DFT results

compound, system, theory, remark, result
solid Pd(C11H5F6N2)(acac) (C11H5F6N2 has SMILES FC(F)(F)c1cc(C(F)(F)F)c(-c2ccccn2)[n-]1), "molecular crystal, space group P-1, 2 formula units per primitive cell", rev-vdW-DF2, "this method missed its lab check on differences between like compounds; melting and decomposition are ignored; this method overstates metal-organics' vapor pressures, on average over tenfold; this functional's sublimation energies depend on the pseudopotentials", log10 of the vapor pressure in Pa (25 °C) -7.6; log10 of the vapor pressure in Pa (150 °C) -0.1; log10 of the vapor pressure in Pa (200 °C) 1.8; log10 of the vapor pressure in Pa (250 °C) 3.2; sublimation temperature at a vapor pressure of 1 Torr 485 K
solid Sc(C5HMe4)3 (C5HMe4 has SMILES Cc1c(C)c(C)[cH-]c1C), "molecular crystal, SG R3̄, 2 f.u./primitive cell, hypothetical packing modeled on the Lu analog", r2SCAN+rVV10//rev-vdW-DF2, the same calculation in rev-vdW-DF2 missed its lab check on differences between like compounds; melting and decomposition are ignored, log10 of the vapor pressure in Pa (25 °C) -9.4; log10 of the vapor pressure in Pa (175 °C) -0.4; log10 of the vapor pressure in Pa (225 °C) 1.3; log10 of the vapor pressure in Pa (275 °C) 2.8; sublimation temperature at a vapor pressure of 1 Torr 525 K
solid Ga2(tBu)4(CH5N2)2 (CH5N2 has SMILES C[N-]N), "hypothetical molecular crystal isostructural with the Al analogue, space group P21/c, 2 f.u. per primitive cell, ordered approximation to a disordered crystal", r2SCAN+rVV10//rev-vdW-DF2, the same calculation in rev-vdW-DF2 missed its lab check on differences between like compounds; melting and decomposition are ignored, log10 of the vapor pressure in Pa (25 °C) -6.2; log10 of the vapor pressure in Pa (125 °C) -0.4; log10 of the vapor pressure in Pa (175 °C) 1.6; log10 of the vapor pressure in Pa (225 °C) 3.1; sublimation temperature at a vapor pressure of 1 Torr 465 K
HgI₂(s), "layered, space group P42/nmc, Z = 8 per primitive cell", PBE0-D4//rev-vdW-DF2, the same calculation in rev-vdW-DF2 missed its lab check on differences between like compounds; melting and decomposition are ignored, log10 of the vapor pressure in Pa (25 °C) -4.0; log10 of the vapor pressure in Pa (100 °C) -0.6; log10 of the vapor pressure in Pa (150 °C) 1.0; log10 of the vapor pressure in Pa (200 °C) 2.2; sublimation temperature at a vapor pressure of 1 Torr 470 K
solid Sc(acac)3, "molecular crystal, space group Pbca, 8 formula units per primitive cell, hypothetical packing copied from the V analogue", rev-vdW-DF2, "this method missed its lab check on differences between like compounds; melting and decomposition are ignored; this method overstates metal-organics' vapor pressures, on average over tenfold; this functional's sublimation energies depend on the pseudopotentials", log10 of the vapor pressure in Pa (25 °C) -4.4; log10 of the vapor pressure in Pa (75 °C) -0.9; log10 of the vapor pressure in Pa (125 °C) 1.7; log10 of the vapor pressure in Pa (175 °C) 3.6
solid In2(dmae)2(Me)4, "molecular crystal, space group Pna21", r2SCAN-D4//rev-vdW-DF2, "the same calculation in rev-vdW-DF2 missed its lab check on differences between like compounds; melting and decomposition are ignored; this method overstates metal-organics' vapor pressures, on average over tenfold", log10 of the vapor pressure in Pa (25 °C) -0.8; log10 of the vapor pressure in Pa (50 °C) 0.6; log10 of the vapor pressure in Pa (100 °C) 2.9; log10 of the vapor pressure in Pa (150 °C) 4.7; sublimation temperature at a vapor pressure of 1 Torr 354 K
solid Fe(C6H4N)(C5H5) (C6H4N has SMILES [N-]=C=C1C=CC=C1), "crystallizing as discrete molecules in P212121, with Z = 4 for the primitive cell", r2SCAN+rVV10//rev-vdW-DF2, the same calculation in rev-vdW-DF2 missed its lab check on differences between like compounds; melting and decomposition are ignored, log10 of the vapor pressure in Pa (25 °C) -2.1; log10 of the vapor pressure in Pa (50 °C) -0.8; log10 of the vapor pressure in Pa (100 °C) 1.4; log10 of the vapor pressure in Pa (150 °C) 3.0; sublimation temperature at a vapor pressure of 1 Torr 394 K
Ru(GeCl₃)₂(CO)₄(s), "molecular crystal, space group P21/c, Z = 2 in the primitive cell", PBE0-D4//rev-vdW-DF2, "the same calculation in rev-vdW-DF2 missed its lab check on differences between like compounds; melting and decomposition are ignored; this method overstates metal-organics' vapor pressures, on average over tenfold; a very soft mode may overstate the entropy and pressure", log10 of the vapor pressure in Pa (25 °C) -2.3; log10 of the vapor pressure in Pa (50 °C) -0.7; log10 of the vapor pressure in Pa (100 °C) 1.7; log10 of the vapor pressure in Pa (150 °C) 3.6; sublimation temperature at a vapor pressure of 1 Torr 383 K
solid Tm(C2H12B2N)3(thf) (C2H12B2N has SMILES [BH3-][N+]([BH3-])(C)C), "molecular crystal, space group P21/c, Z = 4 in the primitive cell", r2SCAN+rVV10//rev-vdW-DF2, the same calculation in rev-vdW-DF2 missed its lab check on differences between like compounds; melting and decomposition are ignored, log10 of the vapor pressure in Pa (25 °C) -8.4; log10 of the vapor pressure in Pa (200 °C) 1.2; log10 of the vapor pressure in Pa (250 °C) 2.8; log10 of the vapor pressure in Pa (300 °C) 4.1; sublimation temperature at a vapor pressure of 1 Torr 500 K
solid Cd2(S2CNEt2)4, "molecular crystal, space group P21/c, Z = 2 in the primitive cell", r2SCAN+rVV10//rev-vdW-DF2, the same calculation in rev-vdW-DF2 missed its lab check on differences between like compounds; melting and decomposition are ignored, log10 of the vapor pressure in Pa (200 °C) -0.6
solid Cr(C6H5F)(CO)3 (C6H5F has SMILES Fc1ccccc1), "molecular crystal, space group P21/c, 4 formula units per primitive cell", rev-vdW-DF2, "this method missed its lab check on differences between like compounds; melting and decomposition are ignored; this method overstates metal-organics' vapor pressures, on average over tenfold; this functional's sublimation energies depend on the pseudopotentials", log10 of the vapor pressure in Pa (25 °C) -0.3; log10 of the vapor pressure in Pa (75 °C) 2.0; log10 of the vapor pressure in Pa (125 °C) 3.7; sublimation temperature at a vapor pressure of 1 Torr 351 K
solid Al2(hmds)2(Me)2(NH2)2, "molecular crystal, SG P21/c, 2 f.u./primitive cell, hypothetical packing modeled on the Ga analog", r2SCAN+rVV10//rev-vdW-DF2, the same calculation in rev-vdW-DF2 missed its lab check on differences between like compounds; melting and decomposition are ignored; a very soft mode may overstate the entropy and pressure, log10 of the vapor pressure in Pa (25 °C) -6.8; log10 of the vapor pressure in Pa (125 °C) -0.2; log10 of the vapor pressure in Pa (175 °C) 2.0; log10 of the vapor pressure in Pa (225 °C) 3.8; sublimation temperature at a vapor pressure of 1 Torr 450 K
condensed-phase (solid) Ga(iPr-guan)3, "molecular crystal, SG P1̄, 2 f.u./primitive cell, hypothetical packing modeled on the In analog", r2SCAN-D4//rev-vdW-DF2, "the same calculation in rev-vdW-DF2 missed its lab check on differences between like compounds; melting and decomposition are ignored; this method overstates metal-organics' vapor pressures, on average over tenfold", log10 of the vapor pressure in Pa (25 °C) -5.0; log10 of the vapor pressure in Pa (175 °C) 2.5; log10 of the vapor pressure in Pa (225 °C) 4.0; log10 of the vapor pressure in Pa (275 °C) 5.2; sublimation temperature at a vapor pressure of 1 Torr 437 K
solid C8H18Si2 (SMILES C[Si](C)(C)C#C[Si](C)(C)C), "molecular crystal, space group P21/c, Z = 2 in the primitive cell", rev-vdW-DF2, this method missed its lab check on differences between like compounds; melting and decomposition are ignored; a very soft mode may overstate the entropy and pressure; this functional's sublimation energies depend on the pseudopotentials, log10 of the vapor pressure in Pa (-25 °C) -0.3
solid Ga(C5H7O2)3, "molecular crystal, SG P21/c, 4 f.u./primitive cell, hypothetical packing modeled on the Al analog", PBE0-D4//rev-vdW-DF2, "the same calculation in rev-vdW-DF2 missed its lab check on differences between like compounds; melting and decomposition are ignored; this method overstates metal-organics' vapor pressures, on average over tenfold; a very soft mode may overstate the entropy and pressure", log10 of the vapor pressure in Pa (25 °C) -1.7; log10 of the vapor pressure in Pa (75 °C) 1.5
solid Fe(C8H7F3NOS)2 (C8H7F3NOS has SMILES Cc1nc(C=C([O-])C(F)(F)F)sc1C), "molecular crystal, space group C2/c, Z = 4 in the primitive cell", r2SCAN-D4//rev-vdW-DF2, "the same calculation in rev-vdW-DF2 missed its lab check on differences between like compounds; melting and decomposition are ignored; this method overstates metal-organics' vapor pressures, on average over tenfold", log10 of the vapor pressure in Pa (25 °C) -6.9; log10 of the vapor pressure in Pa (150 °C) 0.8; log10 of the vapor pressure in Pa (200 °C) 2.7; log10 of the vapor pressure in Pa (250 °C) 4.3; sublimation temperature at a vapor pressure of 1 Torr 456 K